Simulation summary

Formula  Space group  System  Functional  Remark  Result
Ga₅NAs₄  Imm2, #44  -  PBEsol  -  density of states N(E) averaged over approximately E_F ± 0.2 eV 0.026 states/eV per atom; arithmetic mean of the Voigt and Reuss shear moduli 46.30 GPa; E_Hill 116.1 GPa; ν (Hill average) 0.254; hardness (Vickers, empirical estimate) 6.991 GPa; longitudinal wave speed c_L in a polycrystal 5.045 km s⁻¹
Ag₄Cu₃  R-3m, #166  neutral Ag_Cu center (next to 12 Cu), 28-atom cell  PBEsol  -  density of states N(E) averaged over approximately E_F ± 0.4 eV 0.271 states/eV per atom
Cs₂BaThS₄  P2/m, #10  neutral V_Ba center, 32-atom cell  mBEEF  -  total magnetization of the cell 1.999 Bohr magnetons; highest spin magnetic moment among all atomic sites 0.201 Bohr magnetons
CaPd2Sn  Pna21  -  r2SCAN  -  density of states N(E) averaged over approximately E_F ± 0.4 eV 0.439 states/eV per atom
ScInGa₂O₆  Cm, #8  neutral V_O center (next to 1 Ga), 30-atom cell  HSE06  -  average outward breathing displacement of the defect's nearest neighbours -0.267 Å; maximum host-atom displacement 0.272 Å
Ta₃Mo₄  R-3m, #166  (0001)-oriented surface, 13.0 Å film  SCAN+rVV10  doubtful: it includes the strain energy of another functional's geometry  γ_surf 3.84 J/m2
LaPS  Pnma, #62  Ge_P center, 1 in 8  PBEsol+D3  -  theoretical highest occupied to lowest unoccupied eigenvalue gap 0.000 eV
Ta₅Mo  C2/m, #12  -  HSE06  -  theoretical band gap 0.00 eV
Ca₃TeO₆  P2₁/c, #14  H_O center (site 2 of 3), 1 in 24  r2SCAN  -  substitutional energy 4.85 eV
Co3Ru3Ni2Cu6  Amm2  -  PBEsol  -  density 10.12 g/cm3; mean NN distance 2.477 Å; unit-cell edge length a 3.593 Å; b 3.591 Å; unit cell dimension c 24.90 Å; mean interatomic distance between cobalt and its 12 nearest neighbouring atoms 2.529 Å
Zr₂AuC  Cmcm, #63  (100)-oriented surface, 4.9 Å film  HSE06  doubtful: it includes the strain energy of another functional's geometry  γ_surf 2.33 J/m2
ordered Sn₀.₂Ge₀.₈S₀.₄Te₀.₆  Cm, #8  neutral V_Ge center (site 1 of 4), 30-atom cell, from the pure elements  PBEsol  -  formation energy 0.33 eV
CrB-type NbB  -  (100)-oriented surface, 9.8 Å film  HSE06  -  density of states N(E) averaged over approximately E_F ± 0.2 eV 0.321 states/eV per atom
AgCd₂GaS₂Se₂  Pm, #6  neutral V_S center (next to 2 Cd and 2 Ga), 32-atom cell, from the pure elements  PBEsol  -  formation energy 2.94 eV
1T-VS₂  P-3m1, #164  -  LDA  -  density of states N(E) averaged over approximately E_F ± 0.4 eV 0.696 states/eV per atom; spin polarisation in the vicinity of the Fermi level 1.75 %; highest spin magnetic moment among all atomic sites 0.169 Bohr magnetons
LuOH  R-3m, #166  -  r2SCAN  -  hole effective mass m_h* harmonically averaged over directions 0.825 m_0